According to r2SCAN+U shifted to the HSE06 gap, CsFe(SeO4)2 (P-3m1) has a refractive index at 589 nm (across c) of 1.76 and a refractive index at 589 nm (along c) of 1.75. At the r2SCAN+U shifted to the HSE06 gap level, Ca₃CoRhO₆ (C2/c, #15) shows a refractive index at 589 nm (at 37° from c) of 1.83, a refractive index at 589 nm (along b) of 1.94 and a refractive index at 589 nm (at 40° from a) of 2.99. According to r2SCAN+rVV10 shifted to the HSE06 gap, C40H24N2Ni2O10 (P-1) has a refractive index at 589 nm (nearly perpendicular to the ac plane) of 1.62, a refractive index at 589 nm (at 34° from a) of 1.80 and a refractive index at 589 nm (at 45° from c) of 1.89. According to r2SCAN shifted to the HSE06 gap, silver pyrosilicate (P2₁, #4) has a refractive index at 589 nm (at 22° from c) of 2.25, a refractive index at 589 nm (along b) of 2.25 and a refractive index at 589 nm (at 21° from a) of 2.32. At the r2SCAN+rVV10 shifted to the HSE06 gap level, K₂LiSbS₄ (I4̄2m, #121) shows a refractive index at 589 nm (across c) of 2.16 and a refractive index at 589 nm (along c) of 2.31. According to r2SCAN+rVV10 shifted to the HSE06 gap, EuBr2 (P4/n) has a refractive index at 589 nm (across c) of 1.93 and a refractive index at 589 nm (along c) of 1.91. According to r2SCAN+rVV10 shifted to the HSE06 gap, Cs₂AgBaCl₅ (Cmc2₁, #36) has a refractive index at 589 nm (along a) of 1.73, a refractive index at 589 nm (along b) of 1.70 and a refractive index at 589 nm (along c) of 1.70. At the r2SCAN shifted to the HSE06 gap level, Bi4Ti3O12 (Pc) shows a refractive index at 589 nm (nearly perpendicular to the ab plane) of 2.43, a refractive index at 589 nm (at 5° from a) of 2.45 and a refractive index at 589 nm (along b) of 2.50. As measured, Bi4Ti3O12 (phase not stated) has a refractive index of 2.59 (single crystal). According to r2SCAN shifted to the HSE06 gap, Na₃LiZnRuO₆ (C2, #5) has a refractive index at 589 nm (along a) of 1.49, a refractive index at 589 nm (along b) of 2.13 and a refractive index at 589 nm (perpendicular to the ab plane) of 2.20. According to r2SCAN shifted to the HSE06 gap, TlBiF4 (P21/m) has a refractive index at 589 nm (at 25° from c) of 1.89, a refractive index at 589 nm (at 32° from a) of 1.97 and a refractive index at 589 nm (along b) of 2.01. At the r2SCAN+rVV10 shifted to the HSE06 gap level, Rb₂Er₂PaTe₆ (C2/m, #12) shows a refractive index at 589 nm (perpendicular to the ab plane) of 2.30, a refractive index at 589 nm (along a) of 2.59 and a refractive index at 589 nm (along b) of 2.59. According to r2SCAN shifted to the HSE06 gap, Rb₆U₂Mo₄O₂₁ (P1̄, #2) has a refractive index at 589 nm (at 41° from a) of 1.86, a refractive index at 589 nm (at 18° from c) of 1.89 and a refractive index at 589 nm (at 49° from b) of 1.89.